First-principles data

We ran hybrid DFT (HSE06) on Ca3CdSe4 [Pm-3m, no. 221] and found that its calculated bandgap is 0.4 eV.
When BaPbAc2Ni2Ru2O12 [R-3, no. 148] is calculated with hybrid DFT (HSE06), the calculated bandgap is 2.1 eV.
We ran DFT (r2SCAN) on SrGa2Sn3 [Pnma] and found that its calculated bandgap is 0.1 eV.
We ran hybrid DFT (HSE06) on Hf2N2S [Immm, no. 71] and found that its calculated bandgap is 3.2 eV.
We ran r²SCAN+U on LiCuO2 [C2/m, no. 12] and found that its calculated bandgap is 0.9 eV.
When GaAl2BN4 [P42/mmc, no. 131] is calculated with DFT (r2SCAN), the calculated bandgap is 3.0 eV.
We ran r²SCAN+rVV10 on Mg3WP4 [P-1, no. 2] and found that its calculated bandgap is 0.0 eV.
We ran DFT (r2SCAN) on InAlSnO4 [Pc] and found that its calculated bandgap is 2.6 eV.
We ran hybrid DFT (HSE06) on ZrO2 [Cmcm] and found that its calculated bandgap is 4.7 eV. In experiments on ZrO2 (phase not stated), the band gap is 5.8 eV (gate oxide).
When Sr2IrO5 [Pnma] is calculated with hybrid DFT (HSE06), the calculated bandgap is 2.0 eV.
When Tl6Ba6Hf4IrTa7O36 [P-3m1] is calculated with hybrid DFT (HSE06), the calculated bandgap is 2.8 eV.
We ran r²SCAN+U on FeVO4 [Cc] and found that its calculated bandgap is 1.9 eV. Experiment gives FeVO4 (phase I, P-1) a band gap of 2.1 eV.
When CuCo2FeO5 [C2/m, no. 12] is calculated with r²SCAN+U, the calculated bandgap is 0.2 eV.
When HfTe [R-3m, no. 166] is calculated with rev-vdW-DF2, the calculated bandgap is 0.0 eV.
When YIrW3O12 [R-3, no. 148] (start: HSE06) is calculated with GW (G0W0 from HSE06), the calculated bandgap is 4.8 eV.
We ran r²SCAN+U on BeMn2F6 [C2/c, no. 15] and found that its calculated bandgap is 4.5 eV.